Computed values

* BiPb2TlO4 [No. 99]: HSE06 total magnetic moment per atom 0.00 μB per atom
* YP12I3 [No. 2]: r2SCAN+rVV10 smallest principal effective mass of holes 0.15 m0, density of states effective mass of holes m_dh 1.12 m0, energy separation between the highest and second-highest valence bands at the VBM k-point 0.68 eV, closest approach in energy of the top valence band to the next lower band around the VBM 0.62 eV, magnitude of the exchange splitting of the valence band edge 0.00 eV, mean effective mass m* of the heavier charge carrier 0.41 m0
* PbCd2 [No. 225]: r2SCAN formation energy 0.12 eV per atom
* Ba2TiSnO6 [Amm2]: r2SCAN+rVV10 total magnetic moment per atom 0.00 μB per atom
* scheelite-type Mo2BiNaO8 [No. 82]: r2SCAN+rVV10 mass per unit volume 5.89 g/cm3, energy relative to competing phases -39 meV atom⁻¹, cohesive energy 5.29 eV per atom [expt.: density 5.713 g/cm³ (scheelite-type, single crystal, calculated from X-ray cell)]
* SnCu2Rb2Te4 [No. 42]: r2SCAN DOS effective mass of electrons m_de 0.453 m0, smallest principal value of the conduction-band effective mass tensor 0.44 m0, heaviest principal electron mass 0.50 m0, energy separation to the next conduction band at the CBM 2.16 eV, density of states effective mass of holes m_dh 1.586 m0, smallest principal effective mass of holes 0.384 m0
* ZnCaSi [No. 109]: r2SCAN mass per unit volume 3.50 g/cm3, energy relative to competing phases 68 meV atom⁻¹, cohesive energy 3.20 eV per atom, D(E_F) 0.37 per eV per atom
* SnLa3 [No. 221]: r2SCAN mass per unit volume 6.91 g/cm3, cohesive energy 4.32 eV per atom, D(E_F) 1.238 per eV per atom